DFT results

crystal, symmetry, system, functional, remark, result
KRbBr2F2, Cmmm, 1 + 1 superlattice, GW (G0W0@r²SCAN), -, theoretical band-gap energy 5.47 eV
BaGaBi, P3m1, -, r²SCAN, -, electron band mass 0.28 m0
MnNdGe, P4/nmm, -, PBEsol+DMFT, not the ground state, largest local d moment surviving at long times in the paramagnet 2.381 μ_B; maximum instantaneous local moment of a d shell 2.909 μ_B
GaNi₂SrSi, P4/nmm, -, SevenNet-0 (machine-learned potential), -, bulk modulus K 83 GPa
PtPdSi, P4/mmm, superlattice with 2/2 periodicity, WC, -, atomic volume 15.4 Å³ per atom
NbSeS, R3m, 4 + 4 superlattice, r²SCAN+D3(BJ), -, bulk modulus K 50 GPa
V₂B₃, Cmcm, -, vdW-DF2, -, electronic density of states near the Fermi level (within about 0.4 eV) 0.405 states/eV per atom
Li2YAg, F-43m, -, HSE06, -, E_f -0.04 eV/atom
AuAgKFrTe₂, P3m1, superlattice with 1/1 periodicity, PET-MAD-S 1.6 (machine-learned potential), -, E_f -0.74 eV/atom
Ta5Ru, Cmmm, -, GGA-PBEsol, -, electronic density of states near the Fermi level (within about 0.4 eV) 0.768 states/eV per atom; polycrystalline shear modulus in the Voigt-Reuss-Hill approximation 85.95 GPa; Hill-averaged Young's modulus 229.4 GPa; frequency of the highest optical mode at Γ in the computed cell 196.5 cm-1; Poisson's ratio (Hill) 0.334; longitudinal sound speed in the polycrystalline material 4.562 km s⁻¹
Sr2AgMg, P21/m, -, v2-sregTM, -, electronic density of states near the Fermi level (within about 0.4 eV) 0.818 states/eV per atom
FeCrGe₂, Fm3̄m, -, RPA@PBEsol, doubtful: it includes the strain energy of another functional's geometry, E_f 0.18 eV/atom
RhAuIn4, P4/mmm, -, GGA-PBEsol, -, E_f -0.28 eV/atom
YbNaSe₂, P6₃/mmc, -, r²SCAN, -, electron band mass 0.51 m0
ScYC₃N₆, Cm, superlattice with 1/1 periodicity, optB88-vdW, doubtful: it includes the strain energy of another functional's geometry, E_f -0.90 eV/atom
Ir₂LaAsSi, I4mm, -, GGA-PBEsol, -, atomic volume 17.6 Å³ per atom